compound; space group; case; theory; result
double perovskite lanthanum magnesium titanate; -; -; r2SCAN, from the elastic constants; "longitudinal sound velocity vl (polycrystalline average) 6.79 km s⁻¹; polycrystalline transverse sound velocity 3.87 km s⁻¹; Debye characteristic temperature from elastic data 555 K"
K2MnBr6; Fm-3m, No. 225; -; r2SCAN+U; "maximum local magnetic moment 3.56 Bohr magnetons; volume magnetization μ0M 0.00 T; min(E_non-FM) − EFM -6 meV per magnetic atom"
Ca5Ni2B4N6; C2, No. 5; spin-restricted; DFT (PBE); "crystal density 3.24 g/cc; cohesive energy Ec 5.44 eV/atom; DOS(EF) 0.05 per eV per atom"
BaCrS2; P4/nmm; -; r2SCAN+rVV10; V/N 23.9 Å3/atom